Simulation summary

low-cristobalite SiO<sub>2</sub> (101) facet carrying trimethylsilyloxy groups at 2.4/nm² and OH at 2.4/nm², Si atom (in a molecule with no bond to the surface; bonded to H and 3 N) of intact adsorbed SiH(NMe2)3, surface coverage 0.61 nm⁻²; PBEsol ΔSCF on r2SCAN+rVV10 geometries (remark: not checked against measurements; one of several forms of this termination); Si 2p3/2 CLS vs. Si bonded to H and 3 N in gas-phase SiH(NMe2)3: -0.35 eV